First-principles data

[HSE06 hybrid DFT] Mg2Cd2TeS3 in Cm (remark: doubtful: it includes the strain energy of another functional's geometry): MgCdTe2–MgCdS2 mixing energy (Cm endmembers as reference) = 49.77 meV/atom